DFT results

Crystal, Space group, Theory, Result
Sc6NiCu5, "Cmmm, #65", r2SCAN, imaginary part of the interband dielectric function at 3 eV 8.0; imaginary part of the interband dielectric function at 5 eV 7.0
Ba2Pt4CuGa3, "P-4m2, #115", r2SCAN, orbital-resolved DOS at EF for Ba 5d (eV⁻¹ per Ba atom) 0.38; orbital-resolved DOS at EF for Pt 5d (eV⁻¹ per Pt atom) 0.29; orbital-resolved DOS at EF for Cu 3d (eV⁻¹ per Cu atom) 0.11; orbital-resolved DOS at EF for Ga 4s (eV⁻¹ per Ga atom) 0.085; orbital-resolved DOS at EF for Ga 4p (eV⁻¹ per Ga atom) 0.48
Pd4Ge, "Cmmm, #65", r2SCAN, shear modulus 50.7 GPa; elastic modulus (E) 138 GPa; ν 0.36; ρ 10.5 g/cm^3; K 163 GPa; AU 0.33
Sc2Mg2Ir4B, "I4/mmm, #139", r2SCAN, electric field gradient Vzz at Sc -3.45 ×10²¹ V/m²; scandium electric field gradient (EFG) asymmetry parameter 0.00; magnitude of the Sc quadrupole coupling constant 18.4 MHz; Sc NQR frequency ν_NQR (highest line) 3.94 MHz; electric field gradient Vzz at Mg -0.10 ×10²¹ V/m²; magnesium electric field gradient (EFG) asymmetry parameter 0.00